Calculated properties

Formula & Space group & Method & Result \\
\hline
La$_{2}$CuFeO$_{6}$ & R-3, no. 148 & r2SCAN & avg. spin mag. moment per Cu (own + induced) 1.27 μB; avg. spin mag. moment per Fe (own + induced) 4.26 μB \\
EuSi$_{2}$O$_{2}$N$_{2}$ & P1, no. 1 & r2SCAN & magnetic moment per atom 1.00 μB per atom \\
Na$_{3}$Tl$_{3}$RuO$_{8}$ & C2/m, no. 12 & r2SCAN & formation energy -1.20 eV atom⁻¹ \\
NbFe$_{6}$Al$_{6}$ & Immm, no. 71 & r2SCAN & Nb 4d partial density of states at the Fermi level per eV per Nb atom 1.48; Fe 3d partial density of states at the Fermi level per eV per Fe atom 0.76; Al 3p partial density of states at the Fermi level per eV per Al atom 0.19 \\
Ca$_{5}$(BO$_{3}$)$_{3}$F & Cm, no. 8 & HSE06 & calculated band-gap energy 6.04 eV \\
Ga$_{2}$GeTe & I-42d, no. 122 & r2SCAN+rVV10 & bulk/shear modulus ratio 1.64; longitudinal wave velocity 4.32 km s⁻¹; transverse elastic wave velocity v$_{t}$ 2.50 km s⁻¹; average sound velocity 2.78 km s⁻¹; θ$_{Debye}$ 279 K; minimum phonon thermal conductivity 0.59 W/(m K) \\
Sc$_{6}$AgIn$_{5}$ & Cmmm, no. 65 & r2SCAN & 11 component of the elastic stiffness tensor in Voigt notation 126 GPa; 12 component of the elastic stiffness tensor in Voigt notation 26.5 GPa; 13 component of the elastic stiffness tensor in Voigt notation 67.2 GPa; 22 component of the elastic stiffness tensor in Voigt notation 127 GPa; 23 component of the elastic stiffness tensor in Voigt notation 65.9 GPa; 33 component of the elastic stiffness tensor in Voigt notation 97.2 GPa \\
MnPtTe$_{4}$ & C2/m, no. 12 & r2SCAN+rVV10 & 11 component of the elastic stiffness tensor in Voigt notation 79.7 GPa; 12 component of the elastic stiffness tensor in Voigt notation 18.2 GPa; 13 component of the elastic stiffness tensor in Voigt notation 38.3 GPa; 22 component of the elastic stiffness tensor in Voigt notation 119 GPa; 23 component of the elastic stiffness tensor in Voigt notation 40.4 GPa; 33 component of the elastic stiffness tensor in Voigt notation 69.0 GPa \\
Na$_{3}$Tl$_{3}$CrO$_{8}$ & R-3m, no. 166 & r2SCAN & electron effective mass for density of states calculations 0.81 m_0; effective DOS N$_{c}$ (T = 300 K) 1.8e+19 per cm³; energy distance to the next-lowest conduction band with the same spin orientation 0.83 eV; valence-band hole effective mass 4.5 m_0; valence-band density-of-states effective mass 9.8 m_0; 300 K effective density of valence-band states N$_{V}$ 7.7e+20 per cm³ \\
Mn$_{2}$Co$_{3}$IrGa$_{2}$ & P-4m2, no. 115 & r2SCAN & absolute local spin moment on Mn including SOC 3.12 μB; absolute local spin moment on Co including SOC 1.10 μB; net spin magnetisation including spin-orbit coupling 8.97 μB per formula unit \\
K3Zn2PdF9 & P-3m1 & r2SCAN & magnetic moment per atom 0.00 μB per atom \\
CaIrPtAl$_{2}$ & P4/nmm, no. 129 & r2SCAN & density of states at the Fermi level with spin-orbit coupling 0.35 per eV per atom; cohesive energy including spin-orbit coupling 5.14 eV atom⁻¹ \\
Sr$_{2}$Ag$_{4}$InBi$_{3}$ & P-4m2, no. 115 & r2SCAN+rVV10 & real part of the dielectric constant at a wavelength of 633 nm 2.0; imaginary dielectric function ε$_{2}$(633 nm) 14 \\
TiPt$_{7}$Ge$_{2}$ & I4/mmm, no. 139 & r2SCAN & mean ε2 over 800–2500 nm (interband only, no Drude term) 32 \\
Na7Al3O8 & P-1 & r2SCAN shifted to the HSE06 gap & direct-transition absorption onset at α = 1 × 10⁴ cm⁻¹ 4.88 eV; calculated blueshift of the absorption onset from the bandgap 0.36 eV; direct-transition absorption onset at α = 10 × 10⁴ cm⁻¹ 5.70 eV; α$_{dir}$(589 nm) 0.00 per μm; photovoltaic efficiency limit of a 0.5 μm film from direct optical transitions 0.0 % \\
RbCr(SeO$_{4}$)$_{2}$ & P-3, no. 147 & r2SCAN & electron effective mass for density of states calculations 10 m_0; effective DOS N$_{c}$ (T = 300 K) 8.5e+20 per cm³; energy distance to the next-lowest conduction band with the same spin orientation 0.01 eV; valence-band hole effective mass 20 m_0; valence-band density-of-states effective mass 13 m_0; 300 K effective density of valence-band states N$_{V}$ 1.2e+21 per cm³ \\